Calculated properties

## gaseous acnac, name: the neutral radical of the 4-methylamino-3-penten-2-onato ligand
binary-encounter-Bethe (BEB) theory on G0W0 levels//ωB97X-D3(BJ) results
remark: this method missed its lab check
σ$_{max}$ (total electron-impact ionization): 19.0 Å²

## gaseous Al(allyl)Me2, name: (allyl)dimethylaluminium
binary-encounter-Bethe (BEB) theory on Hartree-Fock orbitals with an ωB97M-V threshold results
remark: this method missed its lab check
σ$_{max}$ (total electron-impact ionization): 16.4 Å²

## gaseous Si(O)HBr, name: bromohydridooxosilicon
binary-encounter-Bethe (BEB) theory on G0W0 levels//ωB97X-D3(BJ) results
remark: this method missed its lab check
σ$_{max}$ (total electron-impact ionization): 8.82 Å²

## gaseous Ta(OH), name: hydroxotantalum
binary-encounter-Bethe (BEB) theory on G0W0 levels//ωB97X-D3(BJ) results
remark: not checked against measurements
σ$_{max}$ (total electron-impact ionization): 9.46 Å²
electron energy at the ionization cross section maximum: 55 eV